First-principles data

With r2SCAN meta-GGA, we obtain for CoNi2Sb6 [P-31m] a number of 3d electrons per cobalt atom in filled states of 8.0, a centroid of the occupied Co 3d PDOS (E_F = 0) of -1.69 eV, a number of 3d electrons per nickel atom in filled states of 8.9, a centroid of the occupied Ni 3d PDOS (E_F = 0) of -2.47 eV, a number of 5s electrons per antimony atom in filled states of 1.7 and a centroid of the occupied Sb 5s PDOS (E_F = 0) of -9.32 eV.
With r2SCAN meta-GGA, we obtain for Pt2Zn [P2/m] a number of 5d electrons per platinum atom in filled states of 9.1, a centroid of the occupied Pt 5d PDOS (E_F = 0) of -3.26 eV, a number of 3d electrons per zinc atom in filled states of 10 and a centroid of the occupied Zn 3d PDOS (E_F = 0) of -7.24 eV.
Calculations on ZrRuRhZn [Pmmm] with r2SCAN meta-GGA yield a number of 4d electrons per zirconium atom in filled states of 3.0, a centroid of the occupied Zr 4d PDOS (E_F = 0) of -2.86 eV, a number of 4d electrons per ruthenium atom in filled states of 7.6, a centroid of the occupied Ru 4d PDOS (E_F = 0) of -1.96 eV, a number of 4d electrons per rhodium atom in filled states of 8.5 and a centroid of the occupied Rh 4d PDOS (E_F = 0) of -2.46 eV.
With r2SCAN meta-GGA, we obtain for ScMgSn4 [I4/mcm] a number of 3d electrons per scandium atom in filled states of 1.9, a centroid of the occupied Sc 3d PDOS (E_F = 0) of -1.69 eV, a number of 5s electrons per tin atom in filled states of 1.6, a centroid of the occupied Sn 5s PDOS (E_F = 0) of -7.03 eV, a number of 5p electrons per tin atom in filled states of 2.8 and a centroid of the occupied Sn 5p PDOS (E_F = 0) of -2.55 eV.
With r2SCAN meta-GGA, we obtain for Sc3Co8Ga [R3m] a number of 4p electrons per gallium atom in filled states of 2.7 and a centroid of the occupied Ga 4p PDOS (E_F = 0) of -3.54 eV.
With r2SCAN meta-GGA, we obtain for Co5Ga4Al [P4/mmm] a number of 3p electrons per aluminum atom in filled states of 2.3 and a centroid of the occupied Al 3p PDOS (E_F = 0) of -4.39 eV.
Calculations on C15H11ClO4 [P2_1] with r²SCAN+rVV10 yield a number of 2p electrons per carbon atom in filled states of 2.7, a mean energy of the filled carbon 2p states measured from the valence band edge of -4.97 eV, a number of 1s electrons per hydrogen atom in filled states of 0.7, a mean energy of the filled hydrogen 1s states measured from the valence band edge of -5.89 eV, a number of 2p electrons per oxygen atom in filled states of 4.5 and a mean energy of the filled oxygen 2p states measured from the valence band edge of -4.15 eV.
Calculations on Cu2ZnSnSe3S [P1] with r2SCAN meta-GGA yield a number of 3d electrons per copper atom in filled states of 9.8, a mean energy of the filled copper 3d states measured from the valence band edge of -1.91 eV, a number of 3d electrons per zinc atom in filled states of 10, a mean energy of the filled zinc 3d states measured from the valence band edge of -7.39 eV, a number of 5s electrons per tin atom in filled states of 1.3 and a mean energy of the filled tin 5s states measured from the valence band edge of -8.70 eV.
Calculations on SrZrO3 [P4mm] with r2SCAN meta-GGA yield a number of 4d electrons per zirconium atom in filled states of 1.8, a mean energy of the filled zirconium 4d states measured from the valence band edge of -2.92 eV, a number of 2p electrons per oxygen atom in filled states of 5.1 and a mean energy of the filled oxygen 2p states measured from the valence band edge of -1.80 eV.
Calculations on CH5NaO6P2 [P2_1/c] with r²SCAN+rVV10 yield a number of 2p electrons per oxygen atom in filled states of 5.0 and a mean energy of the filled oxygen 2p states measured from the valence band edge of -2.55 eV.
Calculations on Ba3Cr2O8 [C2] with r²SCAN+U yield a number of 5p electrons per barium atom in filled states of 5.9, a mean energy of the filled barium 5p states measured from the valence band edge of -12.43 eV, a number of 3d electrons per chromium atom in filled states of 3.9, a mean energy of the filled chromium 3d states measured from the valence band edge of -5.03 eV, a number of 2p electrons per oxygen atom in filled states of 4.9 and a mean energy of the filled oxygen 2p states measured from the valence band edge of -4.01 eV.
Calculations on ZrTi2Au [P4_2/mmc] with r2SCAN meta-GGA yield a number of 4d electrons per zirconium atom in filled states of 3.3, a centroid of the occupied Zr 4d PDOS (E_F = 0) of -1.65 eV, a number of 3d electrons per titanium atom in filled states of 2.9, a centroid of the occupied Ti 3d PDOS (E_F = 0) of -1.08 eV, a number of 5d electrons per gold atom in filled states of 9.4 and a centroid of the occupied Au 5d PDOS (E_F = 0) of -5.37 eV.
Calculations on CaCo2PtSi2 [Imma] with r2SCAN meta-GGA yield a number of 3d electrons per cobalt atom in filled states of 8.1, a centroid of the occupied Co 3d PDOS (E_F = 0) of -1.77 eV, a number of 5d electrons per platinum atom in filled states of 9.1, a centroid of the occupied Pt 5d PDOS (E_F = 0) of -4.22 eV, a number of 3p electrons per silicon atom in filled states of 3.1 and a centroid of the occupied Si 3p PDOS (E_F = 0) of -4.40 eV.
Calculations on orthorhombic perovskite SmFeO3 with r²SCAN+U yield a number of 5d electrons per samarium atom in filled states of 1.2, a mean energy of the filled samarium 5d states measured from the valence band edge of -3.05 eV, a number of 3d electrons per iron atom in filled states of 5.7, a mean energy of the filled iron 3d states measured from the valence band edge of -5.46 eV, a number of 2p electrons per oxygen atom in filled states of 5.0 and a mean energy of the filled oxygen 2p states measured from the valence band edge of -2.47 eV.
With r²SCAN+rVV10, we obtain for RbTlWS4 [P2_1/m] a number of 3p electrons per sulfur atom in filled states of 4.6 and a mean energy of the filled sulfur 3p states measured from the valence band edge of -1.73 eV.
Calculations on CaAl11 [I4_1/amd] with r2SCAN meta-GGA yield a number of 3p electrons per aluminum atom in filled states of 2.1 and a centroid of the occupied Al 3p PDOS (E_F = 0) of -4.14 eV.